Simulation summary

| Crystal | Space group | System | Functional | Remark | Magnetization M [μB per atom] |
|---|---|---|---|---|---|
| CaFeRaS6Sr | F-43m | FM state | optB88-vdW | - | 0.3 |
| Co4MnTe6 | R-3 | biaxially strained by -2% in the (0001) plane | PBEsol | not the ground state | 0.3 |
| Li2MoF6 | P312 | -1% biaxial strain in the (0001) plane | r²SCAN | - | 0.2 |
| Sn4V | I-42m | - | r²SCAN | - | 0.0 |
| Co3MnRu2 | C2/m | constrained to the MnFe2Co3 lattice | HISS | - | 2.0 |
| Cl12ReTe2 | P-1 | uniaxial strain ε = -2.4% along [001] | HSE06 | - | 0.2 |
| LaMnSn2Ti | I-4m2 | - | LDA | - | 0.4 |
| GaGeMn6 | P4/mmm | biaxially strained by -1% in the (100) plane | PBEsol | - | 0.2 |
| Au9Cu2Fe | P4/mmm | - | r²SCAN | - | 0.3 |
| O6OsRhSr2 | R-3 | - | HSEsol | - | 0.3 |
| Co6PtRh | P-6m2 | - | LDA | - | 1.4 |
| Fe5Co2Pt | R3m | on the lattice of Fe5Co2Ni | PBEsol | - | 2.1 |
| PtCuF4 | Immm | -1.5% uniaxial strain along [100] | r2SCAN+D3(BJ) | - | 0.1 |
| BiCoRh2 | I4/mmm | - | HSE06 | doubtful: it relaxed to a cell whose proportions differ from the given one's by over 8% | 0.7 |
| RuCuF6 | P-31c | on the lattice of RuAgF6 | r2SCAN+D3(BJ) | - | 0.4 |
| S2Se6Sn3V | P3m1 | - | N12 | - | 0.1 |
| GeInMn | I4mm | - | r²SCAN | - | 1.1 |
| Heusler GaIr2Mn | - | - | MS-PBEl | - | 1.0 |
| Fe2Mn2NiPdPt2 | C2/m | - | LDA | - | 1.8 |
| terbium sesquioxide | P-3m1 | biaxially strained by -1% in the (0001) plane | PBEsol+SOC | - | 2.4 |
| HfTiVTe6 | P3m1 | - | MS-PBEl | - | 0.1 |
| KO2V | C2/m | - | PBEsol | - | 0.0 |
| Ba3FeMn2O9 | P3m1 | biaxially strained by +1.5% in the (0001) plane | BEEF-vdW | - | 0.3 |
| Ga2MnPd | P4/mmm | - | MS2 | not the ground state | 0.6 |
| U2CoPtGe | Pmc21 | - | r²SCAN | - | 0.6 |
| FeMn | R-3m | - | PBEsol | - | 0.1 |
| FePdPt4 | P4/mmm | 120° spiral spin structure | LDA | - | 0.0 |
| CoRu | Pmma | constrained to the RuIr lattice | r²SCAN | - | 1.1 |
| GePd2SiV2 | Pmc21 | constrained to the Ta2Pd2GeSi lattice | AM05 | - | 0.3 |
| 1T-vanadium diselenide | - | - | LDA | - | 0.1 |
| PuSn | Fm-3m | - | LDA | not the ground state | 2.6 |
| F6SrV | R-3m | - | BLYP | - | 0.1 |